{"compound": "gaseous Mo(SiH3)F5", "system": "name: pentafluoro(silyl)molybdenum", "method": "ωB97M-V//ωB97X-D3(BJ)", "remark": "not checked against measurements", "ionization energy without geometry relaxation [eV]": 10.71, "adiabatic IE with rearrangement upon ionization [eV]": 6.68, "EA_vert [eV]": 2.86, "EA_adiab [eV]": 3.64, "anion vertical detachment energy [eV]": 4.37}
{"compound": "gaseous TiH2F2", "system": "name: difluorodihydridotitanium", "method": "r2SCAN-D4//ωB97X-D3(BJ)", "remark": "not checked against measurements", "ionization energy without geometry relaxation [eV]": 11.68, "adiabatic IE with rearrangement upon ionization [eV]": 8.23, "EA_vert [eV]": 1.10, "EA_adiab [eV]": 1.50, "anion vertical detachment energy [eV]": 1.80}
{"compound": "gaseous SF4", "system": "name: sulfur tetrafluoride", "method": "ωB97M-V//ωB97X-D3(BJ)", "remark": "not checked against measurements", "ionization energy without geometry relaxation [eV]": 12.74, "anion vertical detachment energy [eV]": 4.06}
{"compound": "gaseous IrO2", "system": "name: iridium dioxide", "method": "r2SCAN-D4//ωB97X-D3(BJ)", "remark": "not checked against measurements", "ionization energy without geometry relaxation [eV]": 11.02, "adiabatic ionization energy [eV]": 10.39, "EA_vert [eV]": 3.44, "EA_adiab [eV]": 3.51, "anion vertical detachment energy [eV]": 3.54}
{"compound": "gaseous GeCl3(Me-amd)", "system": "name: trichloro(N,N'-dimethylacetamidinato)germane", "method": "r2SCAN-D4//ωB97X-D3(BJ)", "remark": "not checked against measurements", "ionization energy without geometry relaxation [eV]": 8.52, "adiabatic ionization energy [eV]": 8.14, "EA_adiab [eV]": 1.35, "anion vertical detachment energy [eV]": 2.80}
{"compound": "gaseous Mg(NH2)(NEtMe)", "system": "name: amido(ethylmethylamido)magnesium", "method": "r2SCAN-D4//ωB97X-D3(BJ)", "remark": "not checked against measurements", "ionization energy without geometry relaxation [eV]": 7.05, "adiabatic ionization energy [eV]": 6.84, "EA_adiab [eV]": 0.40, "anion vertical detachment energy [eV]": 1.00}
{"compound": "gaseous SiH(OMe)2", "system": "name: hydridodimethoxosilicon", "method": "CCSD(T)//ωB97X-D3(BJ)", "remark": "not checked against measurements", "ionization energy without geometry relaxation [eV]": 7.66, "adiabatic ionization energy [eV]": 6.31, "EA_vert [eV]": 0.44, "EA_adiab [eV]": 1.30, "anion vertical detachment energy [eV]": 2.02}
{"compound": "gaseous PCl2(OSiMe3)", "system": "name: dichloro(trimethylsiloxy)phosphine", "method": "B2GP-PLYP-D3(BJ)//ωB97X-D3(BJ)", "remark": "not checked against measurements", "ionization energy without geometry relaxation [eV]": 9.72, "adiabatic ionization energy [eV]": 8.76, "EA_adiab [eV]": 0.94, "anion vertical detachment energy [eV]": 3.12}
{"compound": "gaseous BMeCl", "system": "name: chloro(methyl)boron", "method": "r2SCAN-D4//ωB97X-D3(BJ)", "remark": "not checked against measurements", "ionization energy without geometry relaxation [eV]": 8.15, "EA_vert [eV]": 0.00, "EA_adiab [eV]": 0.37, "anion vertical detachment energy [eV]": 0.89}
{"compound": "gaseous PhCF3", "system": "name: trifluoromethylbenzene", "method": "PBE0-D3(BJ)//ωB97X-D3(BJ)", "ionization energy without geometry relaxation [eV]": 9.73, "adiabatic ionization energy [eV]": 9.48}
{"compound": "gaseous Si(SiMe3)Cl3", "system": "name: trichloro(trimethylsilyl)silane", "method": "r2SCAN-D4//ωB97X-D3(BJ)", "remark": "this method's mean absolute error is over its lab check's limit", "ionization energy without geometry relaxation [eV]": 9.32}
{"compound": "gaseous SbH2Et", "system": "name: ethyldihydridoantimony", "method": "CCSD(T)//ωB97X-D3(BJ)", "remark": "not checked against measurements", "ionization energy without geometry relaxation [eV]": 8.99, "adiabatic ionization energy [eV]": 8.52}